Simulation summary

compound	space group	theory	result
Sc2Co2Sn	Immm	DFT (r2SCAN)	Sc-site V<sub>zz</sub> -1.78 ×10²¹ V/m²; Sc quadrupolar asymmetry parameter η<sub>Q</sub> 0.92; magnitude of C<sub>Q</sub>(Sc) 9.48 MHz; highest Sc NQR frequency 1.85 MHz; Co-site V<sub>zz</sub> 2.73 ×10²¹ V/m²; Co quadrupolar asymmetry parameter η<sub>Q</sub> 0.59
IrPdZnGa intermetallic	No. 99	DFT (r2SCAN)	Pd-site V<sub>zz</sub> -2.19 ×10²¹ V/m²; Pd quadrupolar asymmetry parameter η<sub>Q</sub> 0.00; magnitude of C<sub>Q</sub>(Pd) 34.9 MHz; highest Pd NQR frequency 10.5 MHz; Zn-site V<sub>zz</sub> 1.12 ×10²¹ V/m²; Zn quadrupolar asymmetry parameter η<sub>Q</sub> 0.00
lutetium gold antimonide Lu<sub>3</sub>Au<sub>3</sub>Sb<sub>4</sub>	No. 220	DFT (r2SCAN)	Lu-site V<sub>zz</sub> 5.18 ×10²¹ V/m²; Lu quadrupolar asymmetry parameter η<sub>Q</sub> 0.00; magnitude of C<sub>Q</sub>(Lu) 437 MHz; highest Lu NQR frequency 93.7 MHz; Sb-site V<sub>zz</sub> -22.7 ×10²¹ V/m²; Sb quadrupolar asymmetry parameter η<sub>Q</sub> 0.00
Ti<sub>5</sub>Ta<sub>2</sub>Mo<sub>5</sub> intermetallic	No. 12	DFT (r2SCAN)	Ta-site V<sub>zz</sub> 6.04 ×10²¹ V/m²; Ta quadrupolar asymmetry parameter η<sub>Q</sub> 0.28; magnitude of C<sub>Q</sub>(Ta) 463 MHz; highest Ta NQR frequency 98.5 MHz
LaFePoO<sub>6</sub>	No. 163	r2SCAN+U	La-site V<sub>zz</sub> -6.81 ×10²¹ V/m²; La quadrupolar asymmetry parameter η<sub>Q</sub> 0.00; magnitude of C<sub>Q</sub>(La) 33.9 MHz; highest La NQR frequency 7.27 MHz; Fe-site V<sub>zz</sub> 1.42 ×10²¹ V/m²; Fe quadrupolar asymmetry parameter η<sub>Q</sub> 0.01
Sr<sub>6</sub>PdAg intermetallic	No. 163	DFT (r2SCAN)	Sr-site V<sub>zz</sub> -5.10 ×10²¹ V/m²; Sr quadrupolar asymmetry parameter η<sub>Q</sub> 0.26; magnitude of C<sub>Q</sub>(Sr) 37.6 MHz; highest Sr NQR frequency 6.24 MHz; Pd-site V<sub>zz</sub> 0.73 ×10²¹ V/m²; Pd quadrupolar asymmetry parameter η<sub>Q</sub> 0.00
YMg<sub>2</sub>CBi	No. 123	DFT (r2SCAN)	C-site V<sub>zz</sub> -2.11 ×10²¹ V/m²; C quadrupolar asymmetry parameter η<sub>Q</sub> 0.00; Bi-site V<sub>zz</sub> 17.6 ×10²¹ V/m²; Bi quadrupolar asymmetry parameter η<sub>Q</sub> 0.00; magnitude of C<sub>Q</sub>(Bi) 179 MHz; highest Bi NQR frequency 29.9 MHz
strontium cerium indium chloride SrCeInCl<sub>6</sub>	No. 163	r2SCAN+U	Sr-site V<sub>zz</sub> 2.21 ×10²¹ V/m²; Sr quadrupolar asymmetry parameter η<sub>Q</sub> 0.00; magnitude of C<sub>Q</sub>(Sr) 16.3 MHz; highest Sr NQR frequency 2.72 MHz; In-site V<sub>zz</sub> 0.76 ×10²¹ V/m²; In quadrupolar asymmetry parameter η<sub>Q</sub> 0.00
YNi<sub>2</sub>Ga<sub>2</sub> intermetallic	No. 139	DFT (r2SCAN)	Y-site V<sub>zz</sub> -1.51 ×10²¹ V/m²; Y quadrupolar asymmetry parameter η<sub>Q</sub> 0.00; Ni-site V<sub>zz</sub> -3.07 ×10²¹ V/m²; Ni quadrupolar asymmetry parameter η<sub>Q</sub> 0.00; magnitude of C<sub>Q</sub>(Ni) 12.0 MHz; highest Ni NQR frequency 6.01 MHz
Ti8C3As2N3	P-3m1	DFT (r2SCAN)	As-site V<sub>zz</sub> -9.84 ×10²¹ V/m²; As quadrupolar asymmetry parameter η<sub>Q</sub> 0.00; magnitude of C<sub>Q</sub>(As) 74.0 MHz; highest As NQR frequency 37.0 MHz
SrRh<sub>2</sub>GeAs	No. 107	DFT (r2SCAN)	Ge-site V<sub>zz</sub> 8.03 ×10²¹ V/m²; Ge quadrupolar asymmetry parameter η<sub>Q</sub> 0.00; magnitude of C<sub>Q</sub>(Ge) 38.0 MHz; highest Ge NQR frequency 6.34 MHz; As-site V<sub>zz</sub> 5.41 ×10²¹ V/m²; As quadrupolar asymmetry parameter η<sub>Q</sub> 0.00
manganese indium tin carbide Mn<sub>4</sub>InSnC<sub>2</sub>	No. 187	DFT (r2SCAN)	C-site V<sub>zz</sub> 0.49 ×10²¹ V/m²; C quadrupolar asymmetry parameter η<sub>Q</sub> 0.00
potassium neptunium tin oxide K<sub>2</sub>NpSnO<sub>6</sub>	No. 225	r2SCAN+U	K-site V<sub>zz</sub> 0.00 ×10²¹ V/m²; Sn-site V<sub>zz</sub> 0.021 ×10²¹ V/m²; Sn quadrupolar asymmetry parameter η<sub>Q</sub> 0.00; O-site V<sub>zz</sub> 7.79 ×10²¹ V/m²; O quadrupolar asymmetry parameter η<sub>Q</sub> 0.00; magnitude of C<sub>Q</sub>(O) 4.82 MHz
HoCoB<sub>5</sub>O<sub>10</sub>	No. 14	r2SCAN+U	Co-site V<sub>zz</sub> 7.18 ×10²¹ V/m²; Co quadrupolar asymmetry parameter η<sub>Q</sub> 0.65; magnitude of C<sub>Q</sub>(Co) 72.9 MHz; highest Co NQR frequency 14.9 MHz
palladium tin antimonide PdSnSb	No. 14	DFT (r2SCAN)	Pd-site V<sub>zz</sub> 3.24 ×10²¹ V/m²; Pd quadrupolar asymmetry parameter η<sub>Q</sub> 0.52; magnitude of C<sub>Q</sub>(Pd) 51.7 MHz; highest Pd NQR frequency 14.8 MHz; Sn-site V<sub>zz</sub> 16.6 ×10²¹ V/m²; Sn quadrupolar asymmetry parameter η<sub>Q</sub> 0.92
Rb4FeSe4	P42/nmc	r2SCAN+rVV10	Rb-site V<sub>zz</sub> 2.99 ×10²¹ V/m²; Rb quadrupolar asymmetry parameter η<sub>Q</sub> 0.25; magnitude of C<sub>Q</sub>(Rb) 9.64 MHz; highest Rb NQR frequency 4.87 MHz; Fe-site V<sub>zz</sub> 1.38 ×10²¹ V/m²; Fe quadrupolar asymmetry parameter η<sub>Q</sub> 0.00
Sr2ScPd4Sb3	P-4m2	DFT (r2SCAN)	Sr-site V<sub>zz</sub> 2.15 ×10²¹ V/m²; Sr quadrupolar asymmetry parameter η<sub>Q</sub> 0.93; magnitude of C<sub>Q</sub>(Sr) 15.9 MHz; highest Sr NQR frequency 2.45 MHz; Sc-site V<sub>zz</sub> 2.42 ×10²¹ V/m²; Sc quadrupolar asymmetry parameter η<sub>Q</sub> 0.00
cesium potassium thallium fluoride Cs<sub>2</sub>K<sub>3</sub>TlF<sub>6</sub>	No. 12	DFT (r2SCAN)	Cs-site V<sub>zz</sub> -5.85 ×10²¹ V/m²; Cs quadrupolar asymmetry parameter η<sub>Q</sub> 0.49; magnitude of C<sub>Q</sub>(Cs) 0.485 MHz; highest Cs NQR frequency 0.101 MHz; Tl-site V<sub>zz</sub> -3.93 ×10²¹ V/m²; Tl quadrupolar asymmetry parameter η<sub>Q</sub> 0.70
V<sub>2</sub>NiPt<sub>3</sub> intermetallic	No. 65	DFT (r2SCAN)	V-site V<sub>zz</sub> 3.74 ×10²¹ V/m²; V quadrupolar asymmetry parameter η<sub>Q</sub> 0.01; magnitude of C<sub>Q</sub>(V) 4.70 MHz; highest V NQR frequency 1.01 MHz; Ni-site V<sub>zz</sub> 1.89 ×10²¹ V/m²; Ni quadrupolar asymmetry parameter η<sub>Q</sub> 0.57
Ac5TlAl5	P-6m2	DFT (r2SCAN)	Tl-site V<sub>zz</sub> 2.40 ×10²¹ V/m²; Tl quadrupolar asymmetry parameter η<sub>Q</sub> 0.00
Mg<sub>14</sub>ZnBi intermetallic	No. 38	DFT (r2SCAN)	Zn-site V<sub>zz</sub> 3.00 ×10²¹ V/m²; Zn quadrupolar asymmetry parameter η<sub>Q</sub> 0.18; magnitude of C<sub>Q</sub>(Zn) 8.86 MHz; highest Zn NQR frequency 2.64 MHz; Bi-site V<sub>zz</sub> 6.16 ×10²¹ V/m²; Bi quadrupolar asymmetry parameter η<sub>Q</sub> 0.78
Sc<sub>4</sub>Ni<sub>3</sub>Ga<sub>16</sub> intermetallic	No. 123	DFT (r2SCAN)	Sc-site V<sub>zz</sub> 1.39 ×10²¹ V/m²; Sc quadrupolar asymmetry parameter η<sub>Q</sub> 0.46; magnitude of C<sub>Q</sub>(Sc) 7.38 MHz; highest Sc NQR frequency 1.55 MHz
cesium lithium bromide CsLi<sub>2</sub>Br<sub>3</sub>	No. 71	r2SCAN+rVV10	Cs-site V<sub>zz</sub> 3.93 ×10²¹ V/m²; Cs quadrupolar asymmetry parameter η<sub>Q</sub> 0.01; magnitude of C<sub>Q</sub>(Cs) 0.326 MHz; highest Cs NQR frequency 0.070 MHz; Li-site V<sub>zz</sub> -0.034 ×10²¹ V/m²; Li quadrupolar asymmetry parameter η<sub>Q</sub> 0.72
rubidium calcium neptunium oxide Rb<sub>2</sub>Ca<sub>2</sub>NpO<sub>6</sub>	No. 12	r2SCAN+U	Rb-site V<sub>zz</sub> -9.27 ×10²¹ V/m²; Rb quadrupolar asymmetry parameter η<sub>Q</sub> 0.26; magnitude of C<sub>Q</sub>(Rb) 29.9 MHz; highest Rb NQR frequency 15.1 MHz; Ca-site V<sub>zz</sub> 3.38 ×10²¹ V/m²; Ca quadrupolar asymmetry parameter η<sub>Q</sub> 0.07
SrPtGa<sub>3</sub> intermetallic	No. 63	DFT (r2SCAN)	Sr-site V<sub>zz</sub> 2.14 ×10²¹ V/m²; Sr quadrupolar asymmetry parameter η<sub>Q</sub> 0.83; magnitude of C<sub>Q</sub>(Sr) 15.8 MHz; highest Sr NQR frequency 2.48 MHz
francium nickel bromide Fr<sub>2</sub>NiBr<sub>5</sub>	No. 107	r2SCAN+U+rVV10	Fr-site V<sub>zz</sub> 13.9 ×10²¹ V/m²; Fr quadrupolar asymmetry parameter η<sub>Q</sub> 0.01; Ni-site V<sub>zz</sub> 2.88 ×10²¹ V/m²; Ni quadrupolar asymmetry parameter η<sub>Q</sub> 0.00; magnitude of C<sub>Q</sub>(Ni) 11.3 MHz; highest Ni NQR frequency 5.63 MHz
LaGdV2O8	I-4m2	DFT (r2SCAN)	La-site V<sub>zz</sub> 3.77 ×10²¹ V/m²; La quadrupolar asymmetry parameter η<sub>Q</sub> 0.00; magnitude of C<sub>Q</sub>(La) 18.8 MHz; highest La NQR frequency 4.02 MHz; Gd-site V<sub>zz</sub> 1.33 ×10²¹ V/m²; Gd quadrupolar asymmetry parameter η<sub>Q</sub> 0.00
iron aluminum fluoride FeAlF<sub>5</sub>	No. 71	r2SCAN+U	Fe-site V<sub>zz</sub> 12.8 ×10²¹ V/m²; Fe quadrupolar asymmetry parameter η<sub>Q</sub> 0.46; Al-site V<sub>zz</sub> 0.51 ×10²¹ V/m²; Al quadrupolar asymmetry parameter η<sub>Q</sub> 0.48; magnitude of C<sub>Q</sub>(Al) 1.82 MHz; highest Al NQR frequency 0.524 MHz
C<sub>18</sub>H<sub>4</sub>F<sub>10</sub>N<sub>2</sub>O	No. 1	r2SCAN+rVV10	O-site V<sub>zz</sub> 13.7 ×10²¹ V/m²; O quadrupolar asymmetry parameter η<sub>Q</sub> 0.17; magnitude of C<sub>Q</sub>(O) 8.46 MHz; highest O NQR frequency 2.52 MHz
Sr<sub>4</sub>RhAg intermetallic	No. 15	DFT (r2SCAN)	Rh-site V<sub>zz</sub> -6.17 ×10²¹ V/m²; Rh quadrupolar asymmetry parameter η<sub>Q</sub> 0.43; Ag-site V<sub>zz</sub> 4.55 ×10²¹ V/m²; Ag quadrupolar asymmetry parameter η<sub>Q</sub> 0.18
La<sub>3</sub>Pd<sub>12</sub>Ga intermetallic	No. 123	DFT (r2SCAN)	Ga-site V<sub>zz</sub> -2.14 ×10²¹ V/m²; Ga quadrupolar asymmetry parameter η<sub>Q</sub> 0.00; magnitude of C<sub>Q</sub>(Ga) 8.83 MHz; highest Ga NQR frequency 4.41 MHz
TiRhPdIn intermetallic	No. 119	DFT (r2SCAN)	Pd-site V<sub>zz</sub> -1.58 ×10²¹ V/m²; Pd quadrupolar asymmetry parameter η<sub>Q</sub> 0.00; magnitude of C<sub>Q</sub>(Pd) 25.2 MHz; highest Pd NQR frequency 7.56 MHz; In-site V<sub>zz</sub> 0.30 ×10²¹ V/m²; In quadrupolar asymmetry parameter η<sub>Q</sub> 0.00